monoclinic Al1 As8 Ga5 In2 (No. 8); r2SCAN; crystallographic density D<sub>x</sub>: 5.175 g/cc; average nearest-neighbor distance: 2.475 angstrom; cell length a: 14.17 angstrom; b: 8.165 angstrom; lattice constant c: 8.179 angstrom; β (conventional cell): 125.2 deg